Calculated properties

Task: estimate the r2SCAN result for Fe3RhPt4 (Pmma).
Answer: ρλ product along the least favorable axis 18.9 ×10⁻¹⁶ Ω m² and degree of spin polarization of the current 50 %

Task: estimate the r²SCAN+rVV10 result for triclinic Pr7C3I10 (P-1).
Answer: mean atomic volume 33.8 Å3/atom

Q: What does r²SCAN shifted to the HSE06 gap give for monoclinic Zn3Na2F8 (C2/m)?
A: The refractive index at 589 nm nearly parallel to a* is 1.41, the 589 nm refractive index for polarization 4° off the c-axis is 1.42 and the index of refraction for b-polarized light (589 nm) is 1.43.

Task: estimate the r²SCAN+U+rVV10 result for rhombohedral CrF3·9H2O (R3).
Answer: electron DOS effective mass 23 m₀, effective density of states for electrons at T = 300 K 2.7e+21 cm^-3, gap to the next-higher conduction band in the same spin channel 0.00 eV, exchange splitting between the conduction band minima of the two spin channels 0.54 eV, valence band DOS mass 21 m₀ and effective density of states in the valence band at 300 K 2.4e+21 cm^-3

Q: What does HSE06 give for tetragonal InNi2Ti2Sb (I-42d)?
A: The theoretical band gap is 0.59 eV.

Task: estimate the r2SCAN result for Rb3LaO3 (Imma).
Answer: principal component of the electric field gradient at the lanthanum site 26.5 ×10²¹ V/m², electric field gradient asymmetry η at the lanthanum nucleus 0.73, absolute value of the nuclear quadrupole coupling constant of lanthanum 132 MHz and highest NQR transition frequency for La 26.7 MHz

Q: What does r²SCAN+rVV10 give for monoclinic TlRbPSe4 (P21/m)?
A: The n(Rb 4p) per atom summed over filled states is 6.0, the centre of gravity of the occupied Rb 4p states with respect to the Fermi energy is -10.00 eV, the n(Tl 6s) per atom summed over filled states is 1.9, the centre of gravity of the occupied Tl 6s states with respect to the Fermi energy is -4.22 eV, the n(Tl 6p) per atom summed over filled states is 1.0 and the n(P 3p) per atom summed over filled states is 3.0.

Task: estimate the r2SCAN result for monoclinic IrZnSr3O6 (C2/c).
Answer: bulk elastic modulus 118 GPa

Task: estimate the r2SCAN result for cubic AuTi3O (Pm-3m).
Answer: unscreened Drude plasma frequency ħω_p 3.71 eV, energy of the lowest plasmon mode 13.56 eV, total solar absorptance of an opaque surface 43 %, T_vis of a 10 nm film 20 % and avg. Im ε_inter for λ from 800 to 2500 nm 35

Q: What does r2SCAN give for orthorhombic Al5GaNi6 (Cmmm)?
A: The DOS at E_F is 0.39 per eV per atom.

Q: What does r²SCAN with spin–orbit coupling give for CsLiHgTe2 (I-4m2)?
A: The spin-orbit split-off energy is 0.77 eV, the valence-band spin splitting is 0.00 meV, the SOC-induced conduction-band spin splitting is 0.00 meV and the k-linear conduction-band spin-splitting coefficient is 0.24 eV Å.

Task: estimate the r2SCAN result for monoclinic Pd2Ni2TiHf2As4 (Pm).
Answer: n(Hf 5d) per atom summed over filled states 3.1, centre of gravity of the occupied Hf 5d states with respect to the Fermi energy -3.35 eV, n(Ti 3d) per atom summed over filled states 2.9, centre of gravity of the occupied Ti 3d states with respect to the Fermi energy -2.29 eV, n(Ni 3d) per atom summed over filled states 8.9 and centre of gravity of the occupied Ni 3d states with respect to the Fermi energy -2.40 eV